Computed values

Crystal, System, Theory, Remark, Result
amorphous indium gallium zinc oxide with an atomic ratio of In:Ga:Zn = 5:1:6, "O atom (bonded to 4 In; 3.10 Å from the defect) at an O vacancy (charge +2; the missing O was bonded to 2 In and 1 Zn; nearest metals Zn at 2.1 Å, In at 2.4 Å, In at 2.4 Å, Zn at 3.0 Å and In at 3.3 Å)", HSE06 on r2SCAN geometries, such values missed their lab check; a learned potential made the glass; includes a lasting rearrangement of the glass, C_Q(¹⁷O) -2.25 MHz
gaseous NbOBr2, name: dibromooxoniobium, binary-encounter-Bethe (BEB) theory on Hartree-Fock orbitals with an ωB97M-V threshold, not checked against measurements; Hartree-Fock's electronic state may differ from DFT's, total ionisation cross section σ_ion for 10 eV electrons 0.0849 Å²; total ionisation cross section σ_ion for 12 eV electrons 0.264 Å²; total ionisation cross section σ_ion for 15 eV electrons 1.97 Å²; total ionisation cross section σ_ion for 20 eV electrons 5.23 Å²; total ionisation cross section σ_ion for 30 eV electrons 9.15 Å²; total ionisation cross section σ_ion for 50 eV electrons 12.1 Å²